Computed values

| crystal | symmetry | case | theory | remark | change in relaxed cleavage energy per gold atom (energy of segregation from the crystal to the cleaved surface, negative means embrittlement) [eV] | relative change in relaxed W_sep vs. the pure crystal [%] |
|---|---|---|---|---|---|---|
| metallic rhodium | Fm-3m | cleavage fracture on a (111) plane decorated with Au_Rh substitutional defects, 4.0 Au per nm² or 1 per 4 primitive cells of the plane, neutral cell, cut between atomic planes 2.19 Å apart | RPBE on rescaled r²SCAN geometries | the same calculation in r2SCAN missed its lab check; may be of another magnetic state | -1.05 | -17.8 |